tetragonal GaHfRh<sub>2</sub> (I4/mmm) by DFT-PBEsol → bulk elastic modulus 209 GPa